* β-Si3N4(0001) with 6.0 NH2 and 6.0 NH per nm², band of the symmetric C-H stretch of CH3 bonded to N (one mode per cell) at the reacting site after the step N-H* + SiMe2(NMe2)2 → N-SiMe(NMe2)2* + CH4, 1.5 nm² cell: r2SCAN+rVV10 (remark: not checked against measurements; the product may have lower forms) absolute IR intensity A per cell (E-field perpendicular to the surface) 38 km/mol
* hydroxylated alpha-Al2O3 (0001) carrying 15.3 × 10¹⁴ bridging OH/cm², band of the bend of OH bonded to two Al (one mode per cell) at the reacting site before the step O-MoF5* + H2O → O-MoF4(OH)* + HF (earlier: MoF6 binds at O-H and loses F as HF), cell area 1.4 nm²: PBEsol (remark: not checked against measurements; less sure, as it couples to atoms that were held; rough, from few k-points) total in-plane IR intensity per cell (both components added) 290 km/mol
* hydroxyl-terminated monoclinic HfO2(-111) with 2.3 terminal and 2.3 bridged OH per nm², band of the antisymmetric Hf-O stretch of O bonded to three Hf (mixed with the skeletal bend at Hf bonded to seven O; one mode per cell) at the reacting site after the step O-H* + HfI4 → O-HfI3* + HI, cell area 1.3 nm²: PBEsol (remark: not checked against measurements; the product may have lower forms; rough, from few k-points) total in-plane IR intensity per cell (both components added) 440 km/mol
* Cl-covered Si(001)-2×1, band of the symmetric Si-Cl stretch of Cl bonded to Si (mixed with the Ge-Si stretch of Si bonded to three Cl and Ge; skeletal bend at Si bonded to three Cl and Ge; one mode per cell) at the reacting site after the step SiCl2(g) + Cl* → SiCl3* (at a surface Ge atom next to Si), 2.4 nm² cell: PBEsol (remark: not checked against measurements; the product may have lower forms; rough, from few k-points) total in-plane IR intensity per cell (both components added) 110 km/mol
* a-SiO2 terminated by OH at an areal density of 4.1 nm⁻², band of the bend of OH bonded to Si (mixed with the Si-O stretch of OH bonded to Si; the 3rd highest in wavenumber of 4 such; 2 modes per cell), cell area 1.5 nm²: r2SCAN+rVV10 (remark: not checked against measurements; one small patch, and a learned potential made the glass) absolute IR intensity A per cell (E-field perpendicular to the surface) 250 km/mol
* amorphous Si2N2O surface carrying 1.7 × 10¹⁴ NH2, 3.4 × 10¹⁴ OH and 3.4 × 10¹⁴ NH per cm², band of the scissor of NH2 bonded to Si (2 modes per cell), cell area 1.2 nm²: rev-vdW-DF2 (remark: not checked against measurements; one small patch, and a learned potential made the glass) absolute IR intensity A per cell (E-field perpendicular to the surface) 63 km/mol
* Ge(001)-2×1 with adsorbed H on all spectator sites, band of the antisymmetric deformation of GeH3 bonded to Ge (2 modes per cell) at the reacting site before the step GeH3* → GeH* + H2(g) (at the two atoms of one dimer (Ge-GeH3 and Ge-H)), cell area 2.6 nm²: PBEsol (remark: not checked against measurements; rough, from few k-points) total in-plane IR intensity per cell (both components added) 140 km/mol
* clean Si0.75Ge0.25(001)-2×1, band of the Si-Si stretch of SiH bonded to two Cl and Si (mixed with the motion of the slab's own bonds; symmetric Si-Cl stretch of Cl bonded to Si; one mode per cell) at the reacting site after the step SiH2Cl2(g) → SiHCl2* + H* (at the two atoms of one dimer (bare Si and bare Si)), cell area 2.4 nm²: PBEsol (remark: not checked against measurements; the product may have lower forms; rough, from few k-points) total in-plane IR intensity per cell (both components added) 3.8 km/mol
* otherwise H-covered Si0.25Ge0.75(001)-2×1, band of the antisymmetric deformation of GeH3 bonded to Si (4 modes per cell) at the reacting site after the step Ge2H6(g) → GeH3* + GeH3* (at the two atoms of one dimer (bare Si and bare Si)), 2.5 nm² cell: rev-vdW-DF2 (remark: not checked against measurements; the product may have lower forms) absolute IR intensity A per cell (E-field perpendicular to the surface) 3.4 km/mol